First-principles data

clean (110) surface of molybdenum, reaction thiophene → C4H4S* (with its ring open), 1.12 nm² cell; r2SCAN+rVV10 (remark: not checked against measurements); reaction energy with the products still adsorbed, referenced to the separated reactants: -4.44 eV
the reaction H2O* + Br* → HBr* + OH* on W(110); r2SCAN+rVV10//rev-vdW-DF2 (remark: not checked against measurements); reaction energy with each species adsorbed separately: 1.27 eV
α-cristobalite SiO2(101) with 4.9 single silanols per nm², reaction O-SiH2(NEt2)* + OH → O-SiH(NEt2)* + H2O (hydrogen abstraction by a radical; following O-H* + SiH2(NEt2)2 → O-SiH2(NEt2)* + HNEt2; the grafted Si is bonded to one O of the surface), 1.63 nm² cell; HSE06-D3(BJ)//r2SCAN+rVV10 with a ωB97M-V cluster correction (remark: not checked against measurements); E_rxn (non-interacting reactants to non-interacting products): -1.10 eV; net energy change for adsorption plus surface reaction, starting from separated reactants and excluding product desorption: -1.67 eV; gaseous product desorption energy: 0.57 eV
reaction Ru(C2H5)Cp(CO)2* → Ru(C2H5)Cp(CO)* + CO* on Ru(10-15); optB88-vdW//rev-vdW-DF2 (remark: this method puts whole depositions too far uphill); reaction energy with each species adsorbed separately: -1.61 eV
elementary step CH3CHCH2* + * → CH3CHCH* + H* on C54-TiSi2(111) with Si termination; optB88-vdW//rev-vdW-DF2 (remark: not checked against measurements); reaction energy with each species adsorbed separately: 0.03 eV
the reaction Ta(NH)F5* → TaF5* + NH* on N-terminated ε-TaN(10-11); r2SCAN+rVV10//rev-vdW-DF2 (remark: this method puts whole depositions too far uphill); reaction energy with each species adsorbed separately: -0.48 eV
Co(0001) whose terrace holds 4.8 I atoms per nm², etch step *CoI + *I → CoI2(g) (the Co is an adatom, and takes I from the terrace), 0.84 nm² cell; RPBE//r2SCAN+rVV10 (remark: not checked against measurements; another form of the site takes a further ligand with no barrier; other bonds change too; the open-shell product is less sure); ΔE to the separated products: 1.17 eV
a-TiO2 with a surface OH coverage of 4.1 per nm², reaction C6H6N* + H2O → aniline + OH* at a full inhibitor layer of aniline (bound by aniline + OH* → C6H6N* + H2O; 2.7 per nm²), 1.46 nm² cell; rev-vdW-DF2//r2SCAN+rVV10 (remark: r2SCAN+rVV10 missed its lab check on layers' densities and losses; one patch of a glass that a learned potential made); reaction energy with the products still adsorbed, referenced to the separated reactants: -0.94 eV; reaction energy to the fully separated products, referenced to the separated reactants: -0.18 eV; by-product desorption energy: 0.76 eV